Computed values

| formula | case | theory | remark | net growth per cycle (GPC) of Ni at 100 °C [atoms/nm²] | net growth per cycle (GPC) of Si at 100 °C [atoms/nm²] | net growth per cycle (GPC) of Ni at 200 °C [atoms/nm²] | net growth per cycle (GPC) of Si at 200 °C [atoms/nm²] |
|---|---|---|---|---|---|---|---|
| thermal ALD growth of NiSi on Ni,Si-terminated NiSi (010) (b < a < c) with NiCl2 as the first reactant and SiH4 as the second | doses: 10 Pa for 2 s then 100 Pa for 10 s, with 5 s purges | a mean-field microkinetic model on r2SCAN+rVV10//rev-vdW-DF2 (worse than guessing on published processes) | this model missed its lab check; growth may be false or begin too cold, as the functionals may put it too far downhill; growth from the precursor alone may be false; some by-products' volatility is assumed; saturation is unsure, as dense layers rebuild the surface; self-limited growth, off the film's composition; the amount may depend on the film's assumed reach | 21 | 41 | 26 | 53 |